First-principles data

- B2 FeRh [Pm-3m], (110) surface, 8.5 Å film: PBE surface energy 1.90 J/m2